First-principles data

Crystal & Symmetry & Case & Theory & Remark & Result \\
\hline
Mg2Cd3HgTe6 & P3m1 & neutral Mg vacancy (site 2 of 2), 36-atom cell, from the pure elements & BEEF-vdW & - & E$_f$ 3.55 eV \\
hafnium zirconium niobium nitride HfZr$_2$NbN$_4$ & R3m & - & MACE-MPA-0 (machine-learned potential) & - & elastic stiffness c44 148.4 GPa; ν (Hill average) 0.312; isotropic aggregate V$_P$ 6.871 km s⁻¹; shear sound speed (polycrystalline) 3.592 km s⁻¹; Debye temperature (elastic) 525.6 K \\
InGaAl2B2Sb6 & C2 & - & PET-OMAD-S (machine-learned potential) & - & shear modulus (VRH average) 28.64 GPa; modulus of elasticity (Hill average) 74.13 GPa; Γ-point frequency of the computational cell's topmost phonon branch 486.9 1/cm; formation energy referenced to the Imm2 phases of InAlBSb$_3$ and GaAlBSb$_3$ 4.154 meV/atom; ν (Hill average) 0.294; empirically estimated Vickers hardness 4.324 GPa \\
BPSe$_4$ & I$\bar{4}$ & (100) face, 5.6 Å thick film & r2SCAN+rVV10 & - & VBM depth below vacuum 5.91 eV \\
titanium vanadium silicide TiVSi$_4$ & C2/m & (001) face, 21.2 Å thick film & DFT-r2SCAN & - & electron work function 4.34 eV \\
LaY4Se5 & R-3m & neutral H interstitial, 30-atom cell & HISS & - & electronic DOS in a window of about ±0.4 eV centered on the Fermi energy 0.391 states/eV per atom \\
scandium zinc nitride Sc$_3$ZnN & Cmcm & (110) face, 12.5 Å thick film & DFT-r2SCAN & - & surface energy per unit area 1.47 J m⁻² \\
L12 TiAl3 & Pm-3m & W substituting for Ti, 12.5% W & DFT-HSE06 & - & electronic DOS in a window of about ±0.4 eV centered on the Fermi energy 0.464 states/eV per atom \\
InP & - & (100) film, about 14 Å thick & DFT-HSE06 & - & electron affinity (EA) 3.87 eV \\
Ga$_2$Al$_3$N$_4$P & R3m & carbon dopant on a nitrogen site (site 3 of 4), 1 out of 12 & DFT-HSE06 & doubtful: it includes the strain energy of another functional's geometry & energy of substitution 1.71 eV \\
BaPtAl$_2$ intermetallic & R3m & - & SevenNet-0 (machine-learned potential) & - & wavenumber of the lowest-lying optical phonon at the Brillouin zone centre (negative if imaginary) 56.35 1/cm \\
kesterite-type Cu$_2$ZnGeTe$_4$ & - & niobium dopant on a germanium site, 1 out of 4 & DFT-r2SCAN & - & energy of substitution 0.22 eV \\
Hf3TiAs4 & P3m1 & (11-20) surface, 7.4 Å film & PET-OMat-S (machine-learned potential) & - & surface energy per unit area 1.31 J m⁻² \\
lithium cadmium gallium telluride LiCd$_2$GaTe$_4$ & I$\bar{4}$2m & - & DFT-PBEsol & - & shear modulus (VRH average) 13.52 GPa; modulus of elasticity (Hill average) 35.94 GPa; elastic stiffness c11 46.89 GPa; elastic stiffness c12 27.83 GPa; elastic stiffness c13 30.21 GPa; elastic stiffness c33 46.22 GPa \\
cobalt manganese sulfide CoMnS$_3$ & P2$_1$/m & (010) face, 9.8 Å thick film & DFT-PBEsol & doubtful & electron work function 5.28 eV \\
barium calcium tin oxide BaCaSn$_2$O$_6$ & Pmn2$_1$ & - & DFT-PBEsol & - & cell length a 8.060 Å; lattice parameter b 5.783 Å; c-axis lattice parameter 5.708 Å \\
ZrGeO$_4$ & C2/c & beryllium dopant on a germanium site, 1 out of 4 & vdW-DF2 & - & theoretical largest energy gap near the Fermi level 3.497 eV; theoretical occupied-unoccupied gap 0.000 eV \\
HgAlSCl & P3m1 & - & DFT-PBEsol & doubtful: it relaxed to a cell whose proportions differ from the given one's by over 8%; without LO-TO splitting & highest phonon wavenumber at q = 0 (without LO–TO splitting) 590 1/cm \\
Sr2HfTiO6 & C2/m & In substituting for Ti, 1 in 4 & DFT-PBEsol & - & total spin moment m$_s$ of the cell 0.987 μB; largest atomic spin magnetic moment 0.100 μB \\
PdV$_2$S$_2$Se$_4$ & C2/m & neutral palladium antisite on the sulfur site, periodic cell with 27 atoms & DFT (LDA) & - & electronic DOS in a window of about ±0.4 eV centered on the Fermi energy 0.389 states/eV per atom \\
titanium telluride Ti$_5$Te$_4$ & I4/m & bromine dopant on a tellurium site, 1 out of 12 & r2SCAN+rVV10 & doubtful: it includes the strain energy of another functional's geometry & energy of substitution 0.32 eV \\
palladium gold antimonide PdAuSb$_2$ & P$\bar{3}$m1 & (10$\bar{1}$0) face, 3.7 Å thick film & r2SCAN+SOC & - & electron work function 4.95 eV \\
cesium technetium oxide Cs$_3$TcO$_4$ & I$\bar{4}$2m & - & DFT-r2SCAN & - & mean atomic volume 24.2 Å3/atom \\
ZrPt$_6$Al intermetallic & P4/mmm & neutral zirconium antisite on the platinum site (next to 4 Al and 8 Pt), periodic cell with 32 atoms & DFT-HSE06 & - & electronic DOS in a window of about ±0.4 eV centered on the Fermi energy 0.235 states/eV per atom \\